substrate-free HfO₂ film 12 cation layers thick, cut parallel to the (201) plane of the antipolar Pbca crystal, orientation given in the axes of a 10.0 × 5.2 × 5.0 Å cell, both faces clean | r2SCAN on r2SCAN+rVV10 geometries (remark: not checked against measurements) | surface formation energy (mean of both faces) 1.73 J m-2 | energy measured from that of the bulk P21/c monoclinic structure 376.4 meV per cation | ΔE_bulk of the parent phase relative to the m-phase (P21/c) 44.1 meV per cation | abs. face-to-face vacuum-level offset 0.00 eV